According to LAK on r²SCAN geometries, an In atom (bonded to 5 O; to 6 O without the defect; 2.54 Å from the defect) at an O vacancy holding one H (charge +1; as H on metal; the missing O was bonded to 3 In and 1 Ga; nearest metals Ga at 1.9 Å, In at 2.2 Å, In at 2.5 Å, In at 2.8 Å and In at 3.2 Å) in amorphous In-Ga-O with In:Ga = 1:1 (remark: such values missed their lab check, which had only other elements; a learned potential made the glass) has a quadrupole coupling constant C_Q of ¹¹⁵In of -138 MHz. According to CCSD(T)//ωB97X-D3(BJ), the gas-phase dissociative ionization e⁻ + YMe → Y⁺ + CH3 + 2 e⁻ (remark: not checked against measurements; a ground state's spin is unsure) has a thermodynamic energy threshold E$_{thr}$ at 0 K of 8.99 eV. According to HSE06//r²SCAN+rVV10, the reaction HF(g) → HF(surface, split or whole) on HF-treated bixbyite In$_{2}$O$_{3}$(111) (bare before treatment, 3.4 HF/nm² adsorbed) (1.78 nm² surface cell) (remark: not checked against measurements; a rebuilt layer, which a real surface needn't reach) has an avg. reaction energy, zero to current coverage of -1.43 eV and a mean ΔE$_{rxn}$ from 1.7 nm⁻² up to this coverage of -1.13 eV. At the PBEsol level, Zr on Pt's site in Pt (space group Fm-3m) (remark: this method missed its lab check) shows an isotropic elastic dipole (positive for lattice expansion) of 7.2 eV. According to transition-state theory with Eckart tunneling on PW6B95-D3(BJ)//ωB97X-D3(BJ), the gas-phase reaction Si(CH3)3(OCH3) + Si(OH)(OSiH3)3 → Si(OH)(CH3)3 + Si(OCH3)(OSiH3)3 (second reactant: a molecular model of a lone silanol; surface modeled: silica) (remark: not checked against measurements; part of the path wasn't followed, so the barrier may be higher) has a log10 of the high-pressure-limit rate constant (cm³ molecule⁻¹ s⁻¹) at 100 °C of -28.3, a log10 of the high-pressure-limit rate constant (cm³ molecule⁻¹ s⁻¹) at 200 °C of -26.2, a log10 of the high-pressure-limit rate constant (cm³ molecule⁻¹ s⁻¹) at 300 °C of -24.8 and a log10 of the high-pressure-limit rate constant (cm³ molecule⁻¹ s⁻¹) at 400 °C of -23.7. According to transition-state theory on RPBE//r²SCAN+rVV10, the reaction Si2H6(g) → SiH3* + SiH3* (dissociative adsorption) at the two atoms of one dimer (bare Ge and bare Ge) on H-passivated Si$_{0.75}$Ge$_{0.25}$(001)-2×1, except at the reaction site, pseudomorphic to Si with −1.0% in-plane strain (2.36 nm² surface cell) (remark: r2SCAN+rVV10 missed its lab check on barriers; one random arrangement of the alloy) has a log10(rate/s⁻¹) per free site from the gas at 1 Torr, 400 °C of -5.6, a log10(rate/s⁻¹) per free site from the gas at 1 Torr, 600 °C of -3.9, a log10(rate/s⁻¹) per free site from the gas at 1 Torr, 800 °C of -2.8 and a log10(rate/s⁻¹) per free site from the gas at 1 Torr, 1000 °C of -2.0. According to a mean-field microkinetic model on RPBE//rev-vdW-DF2 (worse than guessing on published processes), thermal atomic layer deposition of ruthenium on Ru(10$\bar{1}$5) from (ethylbenzene)(1,3-cyclohexadiene)ruthenium and then CH$_{3}$OH (doses: 10 Pa for 2 s then 100 Pa for 10 s, with 5 s purges, PhEt: ethylbenzene, chd: 1,3-cyclohexadiene) (remark: this model missed its lab check; every site acts as a step edge in the model; the precursor already loosens a ligand as it lands; the model has no sink for the precursor's carbon, so any that stays limits growth; unlimited, CVD-like growth from an endless supply of gas, with solid C favoured) has a net number of Ru atoms deposited per unit area per cycle at 400 °C of 860 atoms/nm². At the PBE0-D3(BJ) level, the gas-phase reaction Sn(OtBu)4 + H2S → Sn(OtBu)3(SH) + tBuOH shows a magnitude of the imaginary frequency at the transition state of 624 cm⁻¹, a d(S-H) of the breaking bond in the transition state of 1.517 angstrom, a d(Sn-O) of the breaking bond in the transition state of 2.042 angstrom, a R$_{TS}$(O-H) for bond formation of 1.338 angstrom and a R$_{TS}$(Sn-S) for bond formation of 2.869 angstrom. According to HSE06, an Al vacancy next to Zr on the Al site in wurtzite AlN (space group P6$_{3}$mc, No. 186) (ground-state configuration in each charge state) (remark: not checked against measurements) has a relaxation volume (charge state -1, electron reservoir at the VBM) of 10.2 Å^3, a charge-state -1 relaxation volume, Fermi level pinned to the conduction band edge of 3.2 Å^3, a rate of change of the formation energy with equibiaxial tensile strain in (001), charge -1, Fermi level at the top of the valence band of -491 meV/%, a lowest slope of formation energy vs. tensile strain among defect orientations, uniaxial stress along [100], charge -1, Fermi level at the valence band maximum of -182 meV/% and a formation energy change per unit tensile strain under [100] uniaxial stress, highest value over orientations, q = -1, E$_{F}$ at the valence band maximum of -165 meV/%. At the RPBE//rev-vdW-DF2 level, scission of SiH$_{3}$F* into SiH$_{3}$* and F* on the (100) face of the δ phase of Ni$_{2}$Si terminated by Ni (axes b < a < c) (remark: not checked against measurements) shows an energy of reaction with all species adsorbed separately of 0.29 eV. At the DD-r²SCAN level, an O vacancy next to an O vacancy in monoclinic ordered Hf$_{0.5}$Zr$_{0.5}$O$_{2}$ (space group Pc, No. 7) (chemically ordered alloy, most stable configuration at every charge state) (remark: the pair may not be bound; its two charges lie on unlike sites or axes; not checked against measurements) shows a (+2/+4) charge transition level above the VBM of 4.08 eV, a pressure coefficient of ε(+4/+2) − E$_{V}$ of -5 meV/GPa and a rate of change with pressure of E$_{C}$ − E$_{T}$ for the (+4/+2) level of 19 meV/GPa. According to scalar-relativistic ωB97M-V, a free pair of neutral rubidium and iridium atoms (lowest potential curve found, separated-atom asymptote set to zero) (remark: not checked against measurements) has an E$_{int}$ at R = 0.35 Å of 9674.2 eV, an E$_{int}$ at R = 0.4 Å of 6659.0 eV, an E$_{int}$ at R = 0.45 Å of 4689.8 eV, an E$_{int}$ at R = 0.5 Å of 3328.3 eV, an E$_{int}$ at R = 0.6 Å of 1761.0 eV and an E$_{int}$ at R = 0.7 Å of 1011.0 eV. At the r²SCAN+rVV10 level, Nd-substituted polar orthorhombic HfO$_{2}$ with Nd on 18.8% of cation sites and 4.69% of the O sites vacant to compensate it (0 GPa, Hf$_{26}$Nd$_{6}$O$_{61}$ quasirandom supercell, single configuration) (remark: the polar phase is strongly distorted) shows an effective coordination number of Nd of 6.9, a mean Nd bond length of 2.381 angstrom, an effective coordination number of Hf of 6.5, a mean Hf bond length of 2.129 angstrom, an effective coordination number of O of 3.3 and a mean O bond length of 2.152 angstrom. At the rev-vdW-DF2 level, Ni substituting for one Si atom in the top layer of the Co/Si-terminated CoSi(100) surface (remark: magnetic, but relaxed without spin) shows a Ni height above the topmost atoms of the clean surface of -0.03 angstrom, an off-centre displacement of the nickel atom of 0.15 angstrom, a shortest Ni–Co distance of 2.40 angstrom, a shortest Ni–Si distance of 2.47 angstrom, a net Bader charge of Ni of -0.09 e and a largest atomic displacement in the host lattice of 0.13 angstrom. According to r²SCAN, an In atom (bonded to 5 O; to 4 O without the defect; 3.90 Å from the defect) at an O vacancy holding one H (charge +1; as H on metal; the missing O was bonded to 4 In; nearest metals In at 2.0 Å, In at 2.1 Å, In at 2.2 Å, In at 2.8 Å and In at 3.7 Å) in a-InGaZnO (In:Ga:Zn = 4:1:1) (remark: such values missed their lab check, which had only other elements; a learned potential made the glass) has a quadrupole coupling constant C_Q of ¹¹⁵In of -311 MHz and an electric field gradient asymmetry parameter of 0.26. At the r²SCAN level, N on O's site in monoclinic HfO2 (space group P21/c) (on the O site with 3 Hf neighbours at a mean 2.08 Å, net spin 1 μB at charge +4 and 0 μB at charge +3, in a metastable form at charge +4) (remark: it has rearranged away from the named sites; one charge is never the lowest (negative U); from an extrapolated curve; such barriers missed their lab check, and real ones can be far lower) shows an E$_{b}$ (Marcus), electron capture, q = +4 of 1.72 eV. At the r²SCAN-D4//ωB97X-D3(BJ) level, gaseous SbF2Br (name: bromodifluoroantimony) (remark: not checked against measurements) shows an IE_v of 10.82 eV, an ionization energy (adiabatic) of 10.66 eV, an E(neutral) − E(anion) with both at the neutral equilibrium geometry of 0.35 eV, an adiabatic electron affinity E$_{ea}$ of 1.58 eV and a first VDE of the corresponding monoanion of 3.21 eV. At the HSE06 on r²SCAN geometries level, an O atom (bonded to 2 In and 1 Ga; 3.87 Å from the defect) at interstitial H (charge +1; as a hydroxyl; nearest metals Zn at 2.5 Å, In at 2.6 Å, Zn at 2.6 Å, In at 2.8 Å and In at 3.0 Å) in low-density a-InGaZnO$_{4}$ model with ρ = 4.75 g·cm⁻³ (remark: such values missed their lab check; a learned potential made the glass) shows an oxygen-17 quadrupolar coupling C_Q of 3.89 MHz. According to HSE06, Ru on Ti's site in tetragonal PbTiO3 (space group P4mm) (with the pure elements as reservoirs) (remark: a hybrid suits this metal reservoir poorly; not checked against measurements) has an E$_{form}$ (E$_{F}$ at midgap) of 7.29 eV, a favoured charge state with the Fermi energy at the middle of the band gap of 0.00 e, an E$_{form}$ at the VBM (q = +1) of 6.18 eV, an E$_{form}$ at the VBM (q = 0) of 7.29 eV, an E$_{form}$ at the VBM (q = -1) of 9.25 eV and an E$_{form}$ at the VBM (q = -2) of 11.55 eV. According to RPBE//rev-vdW-DF2, Mo(PhEt)2 adsorbed on Mo(110) precovered with 4.6 H per nm² (1.75 nm² cell, PhEt: ethylbenzene) (remark: the same calculation in rev-vdW-DF2 missed its lab check on clean surfaces) has an E$_{ads}$ (negative if bound) of 0.50 eV and a change in E$_{ads}$ with respect to the pristine surface (positive = less strongly bound) of 0.28 eV. According to HSE06 on r²SCAN geometries, an In atom (neighbours O at 2.11, 2.12, 2.19, 2.21, 2.25 and 2.44 Å; nearest metal Ga at 3.10 Å; 4.38 Å from the defect) at an O vacancy (charge +1; the missing O was bonded to 1 In, 1 Ga and 1 Zn; nearest metals Ga at 1.7 Å, In at 2.3 Å, Zn at 2.4 Å, In at 2.9 Å and Zn at 3.2 Å) in amorphous In-Ga-Zn oxide (In:Ga:Zn = 4:2:3) (remark: not checked against measurements; a learned potential made the glass; it may ionize in a larger cell; this method's Ga and In couplings were 30 to 70% too small in two measured radicals; the isotropic part lacks core polarization; this form is never the stable one in HSE06) has a Fermi contact term for ¹¹⁵In of 54.2 MHz, a smallest-magnitude principal value of the ¹¹⁵In hyperfine tensor of 53.3 MHz, a ¹¹⁵In A-tensor principal value (middle by absolute value) of 53.4 MHz and a largest-magnitude principal value of the ¹¹⁵In hyperfine tensor of 56.0 MHz. At the r²SCAN+rVV10 level, the reaction HfCl4 → HfCl3* + Cl* at a full inhibitor layer of 2,2,6,6-tetramethyl-3,5-heptanedione (enol) (bound by Hthd → C11H19O2* + ½ H2; 1.3 per nm²), less one molecule per cell, on Cu(111) (clean surface) (1.48 nm² supercell) (remark: not checked against measurements) shows a ΔE$_{TS}$ (vs. separated reactants) of -1.38 eV, an activation barrier from the adsorbed state of 0.13 eV, a shift of the transition-state energy by the inhibitor, inhibited less uninhibited surface, each at its best site of -0.27 eV and a ΔE, separated reactants → adsorbed products of -1.49 eV. According to scalar-relativistic PBE0, a free pair of neutral arsenic and krypton atoms (CM-frame energies, classical scattering off the repulsive wall of the lowest electronic state found) (remark: not checked against measurements) has a transport cross section at 100 eV of 4.45 Å², a transport cross section at 300 eV of 2.66 Å², a transport cross section at 1000 eV of 1.43 Å² and a transport cross section at 3000 eV of 0.749 Å². According to RPBE//rev-vdW-DF2, the surface dissociation step CH$_{3}$CCHC(CH$_{2}$)O* + * → CH$_{3}$CCHCCH$_{2}$* + O* on Ni/Si-terminated NiSi(111) (remark: not checked against measurements) has an energy of reaction with all species adsorbed separately of -1.36 eV.